Computed values

* K3NaO2 [P-3m1, trigonal]: HSE06 E_form -0.93 eV atom⁻¹
* HfTi6Sn4 [R-3m, rhombohedral]: PET-OMat-S (machine-learned potential) E_form -0.36 eV atom⁻¹
* HfSnPtSe6 [R3]: HSE06+D3(BJ) (remark: doubtful: it includes the strain energy of another functional's geometry) E_form -0.73 eV atom⁻¹
* Hf2Zr2Se3STe4 [Cm]: r²SCAN+D3(BJ) E_form -1.30 eV atom⁻¹
* ZrSnPtS6 [Cm, monoclinic]: HSE06 (remark: doubtful: it includes the strain energy of another functional's geometry) E_form -0.84 eV atom⁻¹
* Ga3Al2N3As2 [R3m, rhombohedral]: rev-vdW-DF2 (remark: doubtful: it includes the strain energy of another functional's geometry) E_form -0.38 eV atom⁻¹
* GaAl2P2Sb [Cm]: r²SCAN E_form -0.48 eV atom⁻¹
* GaIn3SbP2As [Cm, monoclinic]: PBEsol E_form -0.15 eV atom⁻¹
* Ti2Mo3Si4 [P21/c, monoclinic]: PET-OMAD-S (machine-learned potential) E_form -0.64 eV atom⁻¹
* TiV3O8 [Immm, orthorhombic]: PBEsol E_form -2.62 eV atom⁻¹
* CoAsP [P21/c, monoclinic]: PBEsol E_form -0.54 eV atom⁻¹
* Ba2PtNi [R3m, rhombohedral]: LDA (remark: doubtful: it includes the strain energy of another functional's geometry) E_form -0.35 eV atom⁻¹
* Ni2Al5 [C2/c, monoclinic]: r²SCAN (remark: doubtful: it includes the strain energy of another functional's geometry) E_form -0.43 eV atom⁻¹
* Ag2SiTe3 [Cc, monoclinic]: r²SCAN+D3(BJ)-ATM E_form -0.08 eV atom⁻¹
* Sn2Ge5C [Pm, monoclinic]: N12 E_form 0.36 eV atom⁻¹
* Hf2SnS4Se2 [Cm, monoclinic]: LDA (remark: doubtful: it includes the strain energy of another functional's geometry) E_form -1.22 eV atom⁻¹